Computed values

gaseous isoprene, name: 2-methyl-1,3-butadiene / G0W0@ωB97X-D3(BJ)//ωB97X-D3(BJ) (remark: not checked against measurements) / BE of occupied level 12 (levels counted from the highest, degeneracies grouped) 22.4 eV / BE of occupied level 13 (levels counted from the highest, degeneracies grouped) 23.7 eV / BE of occupied level 14 (levels counted from the highest, degeneracies grouped) 25.8 eV